Task: estimate the G0W0@ωB97X-D3(BJ)//ωB97X-D3(BJ) result for gaseous Fe(iPr-amd)2 (name: bis(N,N'-diisopropylacetamidinato)iron) (remark: not checked against measurements).
Answer: binding energy of occupied level 19 (counted from the highest, with levels of like energy grouped) 12.0 eV, binding energy of occupied level 20 (counted from the highest, with levels of like energy grouped) 12.0 eV, binding energy of occupied level 21 (counted from the highest, with levels of like energy grouped) 12.0 eV, binding energy of occupied level 22 (counted from the highest, with levels of like energy grouped) 12.2 eV, binding energy of occupied level 23 (counted from the highest, with levels of like energy grouped) 12.3 eV and binding energy of occupied level 24 (counted from the highest, with levels of like energy grouped) 12.5 eV

Task: estimate the RPBE at r²SCAN's lattice result for a Ga substitutional on Sn paired with a H interstitial defect in cassiterite (SnO2) (defect charge 0, Cs point symmetry).
Answer: bond length H-O (at the defect) 0.993 Å and distance H···O (to the nearest acceptor that the defect's H faces) 1.982 Å

Q: What does TASK on r²SCAN geometries give for BAs (F-43m) at 3.12% Be occupancy of the B site (1.1×10²¹ Be atoms per cm³) (periodically repeated neutral dopants, lattice constants fixed at the undoped r2SCAN values, no SOC) (remark: the same calculation in HSE06 missed its lab check)?
A: The computed change in the band gap on doping (between the host-like band edges) is -0.051 eV.

Task: estimate the DFT-HSE06 result for H interstitial near the a-Al2O3/β-Ga2O3(-201) interface (4.2 Å deep in the amorphous Al2O3 measured from interface #2, number of bonds: 1 to O for charge +1 e, 2 to Al for charge -1 e) (remark: one site in one model; its depth differs with its charge).
Answer: net spin moment (charge state -1) 0.00 μB, length of the H atom's shortest bond, to Al (charge state -1) 1.647 Å and intrinsic atomic orbital (IAO) charge of the H atom (charge state -1) -0.28 e

Task: estimate the DD-PBE0 on HSE06 geometries result for Mg on C's site next to a vacancy of C in C (Fd-3m) (charge -2, spin 1, about D3d symmetry, nucleus: Mg with 6 C at 2.06 to 2.07 Å, part of the defect, 2.06 Å from the atom with the most spin) (remark: the isotropic part lacks core polarization).
Answer: isotropic ²⁵Mg hyperfine coupling a 9.35 MHz and axial ²⁵Mg hyperfine coupling b (A∥ = a + 2b) -0.23 MHz

Q: What does DFT-PBEsol give for randomly placed interstitial C atoms in CoSi (#198) (defect-to-lattice-site ratio 12.0:100, initial spin moments aligned parallel) (remark: the interstitials may not be on their most stable site; the lattice partly rebuilt itself on relaxing; a cell changed shape, which a film might not allow; not fully relaxed)?
A: The rough share of the projected density of states at the Fermi level (on Co) is 89 %, the rough share of the projected density of states at the Fermi level (on Si) is 7 % and the rough share of the projected density of states at the Fermi level (on C) is 4 %.

Q: What does rev-vdW-DF2 give for subsurface interstitial B under the Si-terminated tetragonal WSi2(112) surface (1.2 B atoms/nm², most stable site up to 2.15 Å deep)?
A: The vibrational frequency of B in the fixed host (lowest of three modes) is 381 cm⁻¹, the vibrational frequency of B in the fixed host (middle of three modes) is 579 cm⁻¹ and the vibrational frequency of B in the fixed host (highest of three modes) is 620 cm⁻¹.

Task: estimate the HSE06 on r²SCAN geometries result for an O atom (bonded to 3 Ga; 2.07 Å from the defect) at an O vacancy holding two H (charge +2; as one H on metal and a hydroxyl; the missing O was bonded to 3 Ga; nearest metals Ga at 1.9 Å, Ga at 1.9 Å, Ga at 3.1 Å, Ga at 3.8 Å and Ga at 3.9 Å) in amorphous In-Ga oxide (In:Ga = 1:5) (remark: such values missed their lab check; a learned potential made the glass).
Answer: quadrupole coupling C_Q of ¹⁷O 2.60 MHz

Task: estimate the ωB97X-D3(BJ) result for the gas-phase abstraction SiH(N(CH3)2)3 + O → SiH(N(CH2)(CH3))(N(CH3)2)2 + OH.
Answer: O-H distance (new bond in the second product) 0.98 Å, O-H Mayer bond order (new bond in the second product) 0.99 and Hirshfeld charge on the O in the second product -0.17 e

Q: What does transition-state theory on ωB97M-V//r²SCAN+rVV10 give for the etch step (*O)2SiF2 + HF(g) → (*O)SiF3 + *OH (HF breaking the Si-O back bond) on amorphous SiO2 with 4.1 OH per nm² (at a site where one Si atom starts bonded to F at 1.58, F at 1.58, O at 1.59, O at 1.61 Å, 1.45 nm² cell) (remark: r2SCAN+rVV10 missed its lab check on barriers; one patch of a glass that a learned potential made; one site of one small amorphous model; the surface is metastable, as it has a lower form)?
A: The log10 of the rate constant of crossing the barrier in s⁻¹ (from the adsorbed state, 25 °C) is -5.5, the log10 of the rate constant of crossing the barrier in s⁻¹ (from the adsorbed state, 250 °C) is 2.1 and the log10 of the rate constant of crossing the barrier in s⁻¹ (from the adsorbed state, 600 °C) is 6.2.

Q: What does DFT-HSE06 give for a Ca substitutional on Zr paired with a Ti substitutional on Zr in monoclinic ZrO2 (#14) (charge -1, spin 1/2, about C1 symmetry, nucleus: Zr with 7 O at 2.05 to 2.22 Å, 2.2 Å from the atom with the most spin) (remark: this charge is never the stable one; the isotropic part is numerically unsure by about 3 MHz; the isotropic part lacks core polarization)?
A: The isotropic ⁹¹Zr hyperfine coupling a is 6.89 MHz.

Q: What does LAK on r²SCAN geometries give for a Zn atom (bonded to 4 O; 3.68 Å from the defect) at an O vacancy holding one H (charge +1; as H on metal; the missing O was bonded to 4 In; nearest metals In at 2.1 Å, In at 2.2 Å, In at 2.4 Å, In at 2.7 Å and Zn at 3.0 Å) in amorphous In-Ga-Zn oxide (In:Ga:Zn = 2:1:3) (remark: such values missed their lab check; a learned potential made the glass)?
A: The quadrupole coupling C_Q of ⁶⁷Zn is 19.8 MHz.

Q: What does r²SCAN molecular dynamics give for the recoil ejection of Ga from the surface of bare GaAs(110) (kick 25° from the outward normal at a random open azimuth to the Ga atom, which has 3 Ga-As bonds to the surface and lies 0.66 Å below the highest atom, 1.35 nm² cell at 0 K, one trajectory after a recoil of 6.752 eV)?
A: The kinetic energy of the Ga along the normal (at 13.66 fs) is 4.88 eV, the kinetic energy of the Ga along the normal (at 27.91 fs) is 3.75 eV, the kinetic energy of the Ga along the normal (at 44.15 fs) is 3.07 eV, the kinetic energy of the Ga along the normal (at 61.7 fs) is 2.71 eV, the kinetic energy of the Ga along the normal (at 80.5 fs) is 2.28 eV and the kinetic energy of the Ga along the normal (at 104.86 fs) is 1.76 eV.

Task: estimate the r²SCAN+rVV10//rev-vdW-DF2 result for the reaction Ni(Me-amd)* → Ni(CH3NC(CH3)NCH2)* + H* on Al-terminated NiAl(100) (Me-amd: N,N'-dimethylacetamidinate) (remark: the same calculation in rev-vdW-DF2 missed its lab check; the barrier may be too low, as DFT didn't follow the whole path).
Answer: activation barrier from the adsorbed reactant 0.50 eV

Task: estimate the rev-vdW-DF2 result for 6L WSe2 with AbA-BcB-CaC-AbA-CaC-AbA stacking (stacking notation starts at the bottom, capitals mark anions) (remark: not checked against measurements).
Answer: lattice constant (fixed at the lone layer's) 3.299 Å, electrostatic potential step (vacuum above minus below) -160.1 mV and out-of-plane 2D polarization (positive upward) -1.418 pC/m

Task: estimate the rev-vdW-DF2 result for Nb in place of one Pt atom 4.0 Å below the Si-terminated PtSi(011) surface (axes b < a < c) (remark: this method missed its lab check on pure metals).
Answer: substitution energy (Nb taken from solid Nb, Pt returned to solid Pt) 0.80 eV

Task: estimate the RPBE on rescaled r²SCAN geometries result for a free-standing 0.86 nm diameter [0001] nanowire of Cu2Al3 (P-3m1) (20 atoms per repeat, as Al12Cu8, 300 K, current along the wire) (remark: not checked against measurements; very sensitive to the Fermi level).
Answer: ballistic conductance 2.41 G₀, ballistic conductance per cross-sectional area 0.309 ×10¹⁵ S/m², ratio to the bulk's ballistic conductance per area 0.504 and ratio to the bulk's conductivity (at the same constant relaxation time) 0.332

Task: estimate the DFT-PBEsol result for an individual nickel atom adsorbed on the (110) surface of tantalum under an equibiaxial compressive strain of 3% (remark: not checked against measurements).
Answer: hopping diffusion barrier in the easiest direction 0.472 eV

Q: What does rev-vdW-DF2//r²SCAN+rVV10 give for aniline adsorbed on bare β-Si3N4(10-10) (coverage 0.76 per nm², reacted: split into C6H6N (on Si) and H (on N), 1 N-H bond opened) (remark: not checked against measurements; other products may be lower)?
A: The reactive adsorption energy from the gas (negative if exothermic) is -4.27 eV.

Task: estimate the DFT-r2SCAN result for an O atom (bonded to 1 Ga and 3 Zn; 3.80 Å from the defect) at interstitial H (charge -1; as a hydroxyl; nearest metals Zn at 2.5 Å, Zn at 2.5 Å, Zn at 2.8 Å, Zn at 2.9 Å and Ga at 3.0 Å) in amorphous Ga-Zn oxide (Ga:Zn = 1:5) (remark: not checked against measurements; a learned potential made the glass; metals trap two of the electrons, and in HSE06 such forms are almost never as stable as charge +1; includes a lasting rearrangement of the glass; without the cell's charged background, about 0.2 eV higher per unit of positive charge; with the core hole its sign may differ).
Answer: initial-state O 1s binding-energy shift (relative to its element's mean in the defect-free film) 0.75 eV and initial-state O 1s binding-energy shift (relative to the same atom without the defect) 0.34 eV

Q: What does ωB97X-D3(BJ) give for the reactant complex of the gas-phase abstraction Mo(PhEt)2 + CH3 → Mo(cyclo[C(CHCH3)CHCHCHCHCH])(PhEt) + CH4 (doublet; PhEt: ethylbenzene)?
A: The C-H distance (bond that the reaction breaks) is 1.10 Å, the C-H Mayer bond order (bond that the reaction breaks) is 0.94, the C-H distance (bond that the reaction forms) is 4.79 Å and the C-H Mayer bond order (bond that the reaction forms) is 0.00.

Q: What does DFT-r2SCAN give for an O atom (bonded to 2 In and 2 Zn; 3.38 Å from the defect) at interstitial H (charge -1; as a hydroxyl; nearest metals Zn at 2.3 Å, Zn at 2.4 Å, In at 2.8 Å, Zn at 3.0 Å and In at 3.0 Å) in amorphous In-Zn oxide (In:Zn = 1:2) (remark: not checked against measurements; a learned potential made the glass; it may ionize in a larger cell; metals trap two of the electrons, and in HSE06 such forms are almost never as stable as charge +1; without the cell's charged background, about 0.2 eV higher per unit of positive charge; with the core hole its sign may differ)?
A: The initial-state O 1s binding-energy shift (relative to its element's mean in the defect-free film) is 0.24 eV and the initial-state O 1s binding-energy shift (relative to the same atom without the defect) is 0.10 eV.

Task: estimate the optB88-vdW on rev-vdW-DF2 geometries result for an ordered monolayer of the aminosilane C12H29NSi (O-H* + R-SiMe2(NMe2) → O-SiMe2R* + HNMe2, R = octyl) on m-HfO2(001) (hydroxylated, 7.6 bridging OH per nm²) (surface density 2.53 molecules per nm², 2 in each cell) (remark: this kind of calculation missed its lab check; such changes were mostly too negative).
Answer: change in work function on coating (the step in the vacuum level, with no band bending) -0.36 eV

Q: What does DFT-r2SCAN give for ZrC (Fm-3m) (in tension along [111], other stresses relaxed) (remark: past the first instability in r2SCAN)?
A: The true tensile stress (at 32.5% tensile strain) is 79.5 GPa, the true tensile stress (at 35% tensile strain) is 80.2 GPa, the true tensile stress (at 37.5% tensile strain) is 79.8 GPa and the true tensile stress (at 40% tensile strain) is 78.0 GPa.